DFT results

* amorphous HfO2 with 6.7 OH/nm², reaction O-H* + Hf(MeCp)2Me(OMe) → O-Hf(MeCp)2Me* + MeOH (Hf(MeCp)2Me(OMe) = methoxo(methyl)bis(methylcyclopentadienyl)hafnium) at a full inhibitor layer of ethanol (bound by EtOH + OH* → C2H5O* + H2O; 5.9 per nm²), 1.19 nm² cell: optB88-vdW//r²SCAN+rVV10 (remark: not checked against measurements; a surface atom is drawn up, over an unknown barrier; an unconfirmed saddle; one patch of a glass that a learned potential made) transition-state level, with the zero of energy at the separated reactants 1.69 eV, activation barrier relative to the adsorbed state 2.83 eV, ETS(inhibited) − ETS(uninhibited), each at its best site 2.46 eV